Computed values

With DFT-PBE, we obtain for Mn2Ge (P-3m1) a maximum local magnetic moment of 2.61 μ_B, a magnetic polarization J of 0.06 T, an absolute value of the spin polarization at E_F of 64 % and a ferromagnetic stabilization energy relative to the lowest competing magnetic order of -116 meV per magnetic atom.
Calculations on CoTa4Te4 (P4/m) with r²SCAN+rVV10 yield a maximum local magnetic moment of 0.19 μ_B, a magnetic polarization J of 0.00 T, an absolute value of the spin polarization at E_F of 0.0 % and a ferromagnetic stabilization energy relative to the lowest competing magnetic order of -2 meV per magnetic atom.
With DFT-r2SCAN, we obtain for Fe3GeN (P-4m2, No. 115) (remark: the magnetic order is undecided) a maximum local magnetic moment of 2.48 μ_B, a magnetic polarization J of 0.00 T, an absolute value of the spin polarization at E_F of 0.0 % and a ferromagnetic stabilization energy relative to the lowest competing magnetic order of -23 meV per magnetic atom.
With DFT-r2SCAN, we obtain for NiTe3Th (Cmcm, No. 63) a maximum local magnetic moment of 1.05 μ_B, a magnetic polarization J of 0.00 T and a ferromagnetic stabilization energy relative to the lowest competing magnetic order of -103 meV per magnetic atom.
Calculations on MgNi8 (P4/mmm) with DFT-r2SCAN yield a maximum local magnetic moment of 0.85 μ_B, a magnetic polarization J of 0.60 T, an absolute value of the spin polarization at E_F of 71 % and a ferromagnetic stabilization energy relative to the lowest competing magnetic order of 8 meV per magnetic atom.
With DFT-r2SCAN, we obtain for F6FeRh (R-3, No. 148) a maximum local magnetic moment of 3.97 μ_B, a magnetic polarization J of 0.60 T and a ferromagnetic stabilization energy relative to the lowest competing magnetic order of 2 meV per magnetic atom.
Calculations on CoFe3P8 (P2/m, No. 10) with DFT-r2SCAN yield a maximum local magnetic moment of 0.52 μ_B, a magnetic polarization J of 0.01 T, an absolute value of the spin polarization at E_F of 76 % and a ferromagnetic stabilization energy relative to the lowest competing magnetic order of 7 meV per magnetic atom.
With r²SCAN+U, we obtain for Co2Na3O5 (C2/m, No. 12) a maximum local magnetic moment of 0.95 μ_B, a magnetic polarization J of 0.00 T and a ferromagnetic stabilization energy relative to the lowest competing magnetic order of -8 meV per magnetic atom.
Calculations on Ru3Ta2V (C2/m, No. 12) with DFT-PBE yield a maximum local magnetic moment of 0.79 μ_B, a magnetic polarization J of 0.00 T, an absolute value of the spin polarization at E_F of 0.0 % and a ferromagnetic stabilization energy relative to the lowest competing magnetic order of -13.9 meV per magnetic atom.
Calculations on MnNbO6Sr2 (I4/m, No. 87) with r²SCAN+U yield a maximum local magnetic moment of 3.30 μ_B, a magnetic polarization J of 0.00 T and a ferromagnetic stabilization energy relative to the lowest competing magnetic order of -7 meV per magnetic atom.
With DFT-r2SCAN, we obtain for Gd2Pt2Pb (P4/mbm) a maximum local magnetic moment of 7.04 μ_B, a magnetic polarization J of 0.00 T, an absolute value of the spin polarization at E_F of 0.0 % and a ferromagnetic stabilization energy relative to the lowest competing magnetic order of -6 meV per magnetic atom.
With DFT-r2SCAN, we obtain for Cs4IrO4 (C2/m, No. 12) a maximum local magnetic moment of 1.17 μ_B, a magnetic polarization J of 0.00 T and a ferromagnetic stabilization energy relative to the lowest competing magnetic order of -4 meV per magnetic atom.
With r²SCAN+rVV10, we obtain for Cl6KTi3 (C2/m, No. 12) (remark: the magnetic order is undecided) a maximum local magnetic moment of 1.55 μ_B, a magnetic polarization J of 0.00 T and a ferromagnetic stabilization energy relative to the lowest competing magnetic order of -109.4 meV per magnetic atom.
With r²SCAN+rVV10, we obtain for AsCrTi (P-62m, No. 189) a maximum local magnetic moment of 2.47 μ_B, a magnetic polarization J of 0.54 T, an absolute value of the spin polarization at E_F of 42 % and a ferromagnetic stabilization energy relative to the lowest competing magnetic order of 43.3 meV per magnetic atom.
In the lab, MnZn3 (α) shows an ordered moment of 2.5 μB (for Mn, neutron diffraction). With DFT-PBE, we obtain for MnZn3 (P4/mmm, No. 123) a maximum local magnetic moment of 2.92 μ_B, a magnetic polarization J of 0.00 T, an absolute value of the spin polarization at E_F of 0.0 % and a ferromagnetic stabilization energy relative to the lowest competing magnetic order of -54 meV per magnetic atom.
With r²SCAN+U, we obtain for Ba4Fe3O7 (Imm2) a maximum local magnetic moment of 3.37 μ_B, a magnetic polarization J of 0.00 T and a ferromagnetic stabilization energy relative to the lowest competing magnetic order of -43 meV per magnetic atom.